Simulation summary

Q: What does the bands' velocities (r2SCAN, with PBEsol's spin-orbit correction) give for Ta₃Te₂ (I4/mmm, tetragonal)?
A: The plasma energy in r2SCAN is 3.90 eV.

Q: What does r²SCAN give for Ti₈C₃N₄ (C2/m, monoclinic)?
A: The plasma energy in r2SCAN is 3.71 eV, the resistivity at 300 K of a square wire 8 nm wide in r2SCAN is 33.1 μΩ cm, the phonon-limited resistivity at 77 K by Ziman's formula in r2SCAN is 1.13 μΩ cm, the Drude lifetime of the electrons at 300 K is 16.1 fs, the rise of the phonon-limited resistivity with temperature at 300 K in r2SCAN is 0.492 % per K and the ratio of the highest to the lowest resistivity by direction in r2SCAN is 1.22.

Q: What does the bands' velocities (r2SCAN, with PBEsol's spin-orbit correction) give for HfRe (Pm3̄m, cubic)?
A: The plasma energy in r2SCAN is 7.41 eV.

Q: What does the bands' velocities (r2SCAN, with PBEsol's spin-orbit correction) give for Sc₃Sb₂Se (Immm, orthorhombic)?
A: The plasma energy in r2SCAN is 3.70 eV.

Task: estimate the r²SCAN result for Ti₁₀Si₃As₃ (P6̄2m, hexagonal).
Answer: plasma energy in r2SCAN 2.39 eV, resistivity at 300 K of a square wire 8 nm wide in r2SCAN 38.9 μΩ cm, phonon-limited resistivity at 77 K by Ziman's formula in r2SCAN 9.51 μΩ cm, Drude lifetime of the electrons at 300 K in r2SCAN 11.7 fs, rise of the phonon-limited resistivity with temperature at 300 K 0.378 % per K and ratio of the highest to the lowest resistivity by direction in r2SCAN 5.02

Q: What does r²SCAN give for Ti₄GaN₂ (Cmcm, orthorhombic)?
A: The plasma energy in r2SCAN is 3.07 eV, the resistivity at 300 K of a square wire 8 nm wide in r2SCAN is 26.4 μΩ cm, the phonon-limited resistivity at 77 K by Ziman's formula is 2.95 μΩ cm, the Drude lifetime of the electrons at 300 K in r2SCAN is 14.4 fs, the rise of the phonon-limited resistivity with temperature at 300 K in r2SCAN is 0.431 % per K and the ratio of the highest to the lowest resistivity by direction in r2SCAN is 4.07.

Task: estimate the r²SCAN result for ThRu₃C (Pm3̄m, cubic).
Answer: plasma energy in r2SCAN 4.79 eV, resistivity at 300 K of a square wire 8 nm wide in r2SCAN 34.0 μΩ cm, phonon-limited resistivity at 77 K by Ziman's formula 1.70 μΩ cm, Drude lifetime of the electrons at 300 K in r2SCAN 18.5 fs, rise of the phonon-limited resistivity with temperature at 300 K in r2SCAN 0.368 % per K and ratio of the highest to the lowest resistivity by direction in r2SCAN 1.00

Q: What does r²SCAN give for zeta-Ta₄C₃?
A: The plasma energy in r2SCAN is 3.99 eV, the resistivity at 300 K of a square wire 8 nm wide in r2SCAN is 38.4 μΩ cm, the phonon-limited resistivity at 77 K by Ziman's formula in r2SCAN is 2.88 μΩ cm, the Drude lifetime of the electrons at 300 K in r2SCAN is 13.7 fs, the rise of the phonon-limited resistivity with temperature at 300 K in r2SCAN is 0.416 % per K and the ratio of the highest to the lowest resistivity by direction in r2SCAN is 1.73.

Task: estimate the r²SCAN result for Zr₅O₂N (C2/c, monoclinic).
Answer: plasma energy in r2SCAN 1.92 eV, resistivity at 300 K of a square wire 8 nm wide in r2SCAN 119.1 μΩ cm, phonon-limited resistivity at 77 K by Ziman's formula 14.37 μΩ cm, Drude lifetime of the electrons at 300 K in r2SCAN 9.7 fs, rise of the phonon-limited resistivity with temperature at 300 K in r2SCAN 0.403 % per K and ratio of the highest to the lowest resistivity by direction in r2SCAN 2.62

Q: What does r²SCAN give for Ti₂N₂F (I4/mmm, tetragonal)?
A: The plasma energy in r2SCAN is 4.35 eV, the resistivity at 300 K of a square wire 8 nm wide in r2SCAN is 38.8 μΩ cm, the phonon-limited resistivity at 77 K by Ziman's formula in r2SCAN is 2.01 μΩ cm, the Drude lifetime of the electrons at 300 K in r2SCAN is 6.7 fs, the rise of the phonon-limited resistivity with temperature at 300 K in r2SCAN is 0.470 % per K and the ratio of the highest to the lowest resistivity by direction in r2SCAN is 2.63.

Q: What does the bands' velocities (r2SCAN, with PBEsol's spin-orbit correction) give for Zr₅GaSb₃ (P6₃/mcm, hexagonal)?
A: The plasma energy in r2SCAN is 2.03 eV.

Q: What does r²SCAN give for SmAg₂Ge₂ (I4/mmm, tetragonal)?
A: The plasma energy in r2SCAN is 4.33 eV, the resistivity at 300 K of a square wire 8 nm wide in r2SCAN is 37.3 μΩ cm, the phonon-limited resistivity at 77 K by Ziman's formula in r2SCAN is 3.18 μΩ cm, the Drude lifetime of the electrons at 300 K in r2SCAN is 15.9 fs, the rise of the phonon-limited resistivity with temperature at 300 K in r2SCAN is 0.349 % per K and the ratio of the highest to the lowest resistivity by direction is 1.33.